An As atom occupying a Pt lattice site (As_Pt) in fluorite-type PtIn₂ (site fraction 1/8) was studied in r2SCAN, where its unit-cell parameter a equals 6.442 Å, its mean distance between the dopant and its 8 nearest neighbours equals 2.934 Å and its change in average atomic volume equals 1.804 %. Within optB88-vdW, a Ge atom occupying a Sn lattice site (Ge_Sn) in cubic IrSn₂ in #225 (12.5% Ge-doped) is found to have a D(E) averaged from about 0.4 eV below to about 0.4 eV above EF of 0.476 states/eV per atom. Within HSE06, the (100) surface of PdAg3 in Pmmn (7.0 Å film) (remark: doubtful) is found to have a D(E) averaged from about 0.2 eV below to about 0.2 eV above EF of 0.257 states/eV per atom. A neutral vacancy on the Pd sublattice (V_Pd) (next to 4 As) in monoclinic Zr₃Pd₃NiAs₄ in #6 (cell size N_atoms = 33) was studied in PBEsol, where its D(E) averaged from about 0.4 eV below to about 0.4 eV above EF equals 0.331 states/eV per atom. Within PBEsol, monoclinic Si in #12 is found to have a theoretical smallest valence-to-conduction band gap at the same k-point of 0.536 eV. When Si (phase not stated) is measured, the smallest direct gap is 3.4 eV (4.2 K, at the Γ point). Within PBEsol, the (100) surface of CdHg2SeTe2 in Imm2 (6.8 Å film) is found to have a conduction band minimum below the vacuum level of 4.3 eV. a (010)-oriented monoclinic GeSiC surface in #8 (6.6 Å thick) was studied in r2SCAN, where its specific surface energy equals 1.3 J/m^2. Within PBEsol, a Zn atom occupying a Fe lattice site (Zn_Fe) in tetragonal Mn₃FeAl₄ in #123 (site fraction 1/4) is found to have a ΔE_sub of 0.7 eV. Within HSE06, Pt substituting for Ni in TiNiAl5 in P4/mmm (1 in 4) is found to have a ΔE_sub of -1.0 eV. rhombohedral ordered Cd₀.₇₅Hg₀.₂₅S₀.₅Se₀.₅ in #160 was studied in r2SCAN+D4 (remark: doubtful: it includes the strain energy of another functional's geometry), where its formation energy from the elements equals -0.6 eV per atom. A neutral Mn vacancy in MnTe2 in Cmcm (24-atom cell, Te-rich) was studied in PET-OMat-S (machine-learned potential) (remark: doubtful: it includes the strain energy of another functional's geometry), where its E_form equals 0.6 eV. a (101̄0)-oriented trigonal PtNi₂Al₃ surface in #164 (3.6 Å thick) was studied in r2SCAN, where its electron work function equals 4.3 eV. Within PBEsol+DMFT, a (001)-oriented orthorhombic Co₄Ni surface in #71 (12.2 Å thick) is found to have a long-time d-shell moment in the paramagnet (maximum over sites) of 1.314 μB, a maximum short-time (τ = 0) d-shell moment of 1.787 μB and a quasi-particle mass in units of the bare band mass of 2.599. orthorhombic KAg₃Cl₆ in #65 was studied in PET-MAD-S 1.6 (machine-learned potential), where its volume per atom equals 26 Å³/atom. Within mBEEF, Ru5Si in P2/m is found to have a D(E) averaged from about 0.4 eV below to about 0.4 eV above EF of 1.001 states/eV per atom. Within MACE-MPA-0 (machine-learned potential), a (010)-oriented orthorhombic SrZn₂Al₅ surface in #71 (7.3 Å thick) is found to have a specific surface energy of 0.8 J/m^2. a (010)-oriented orthorhombic Nb₈Ir surface in #69 (9.7 Å thick) was studied in HSE06, where its D(E) averaged from about 0.2 eV below to about 0.2 eV above EF equals 0.708 states/eV per atom. Within PET-OMat-S (machine-learned potential), Ta8V in I4/mmm is found to have a formation energy from the elements of 0.0 eV per atom. Within r2SCAN, orthorhombic Bi₄S₃OTe₂ in #21 is found to have a D(E) averaged from about 0.4 eV below to about 0.4 eV above EF of 0.375 states/eV per atom. Within BEEF-vdW, tetragonal Ag₈Ge in #139 is found to have a D(E) averaged from about 0.2 eV below to about 0.2 eV above EF of 0.248 states/eV per atom. triclinic Mg₄Sc₄Sn₄PN₁₁ in #1 (distant dopant pair) was studied in DD-r2SCANH, where its theoretical widest band gap in the vicinity of the Fermi level equals 3.038 eV and its theoretical energy separation between the highest filled and lowest empty states equals 3.038 eV. A vanadium atom occupying a Nb lattice site in trigonal NbW₃Mo₂C₃ in #156 (site fraction 1/4) was studied in PBEsol+DMFT, where its long-time d-shell moment in the paramagnet (maximum over sites) equals 0.120 μB and its maximum short-time (τ = 0) d-shell moment equals 1.779 μB. Zr substituting for Bi in MgBi2O6 in P42/mnm (1 in 8) was studied in LDA (remark: doubtful: it includes the strain energy of another functional's geometry), where its ΔE_sub equals -6.0 eV. A neutral Mg antisite on the In site (Mg_In) in triclinic Mg₅Pd₄In₄ in #2 (cell size N_atoms = 26) was studied in MS-B86bl (remark: doubtful), where its D(E) averaged from about 0.4 eV below to about 0.4 eV above EF equals 0.266 states/eV per atom. A neutral La vacancy (site 3 of 3) in Ca3La5Se8 in R-3m (32-atom cell) was studied in HSE06, where its D(E) averaged from about 0.4 eV below to about 0.4 eV above EF equals 0.292 states/eV per atom. tetragonal Ga₂AlNP₂ in #119 was studied in r2SCAN+D3(BJ), where its directional harmonic mean hole mass ⟨1/mh*⟩⁻¹ equals 0.307 m_0. a (110)-oriented tetragonal ordered W₀.₅Mo₀.₅Pt₂ surface in #123 (7.8 Å thick) was studied in EAM (force field), where its specific surface energy equals 2.3 J/m^2. Within PET-OMAD-S (machine-learned potential), monoclinic ordered BeZn₂.₅Hg₁.₅Te₅ in #6 is found to have a compression modulus of 48 GPa. Within PET-MAD-S 1.6 (machine-learned potential), monoclinic ordered Na₁.₅Li₀.₅CuAs in #6 is found to have a compression modulus of 32 GPa. Sr2AlGeP in P21/m was studied in PBEsol, where its frequency of the lowest Γ-point optical mode (negative values denote imaginary frequencies) equals 57.26 cm^-1. Within PBEsol, tetragonal SrAg₂Al₂ in #129 is found to have a volume per atom of 21 Å³/atom. Within r2SCAN, a neutral vacancy on the Mg sublattice (V_Mg) (site 4 of 5) in tetragonal Mg₁₄AgIn in #123 (cell size N_atoms = 32) is found to have a mean outward NN displacement Δr around the defect of -0.021 Å and a max. displacement of host atoms of 0.042 Å.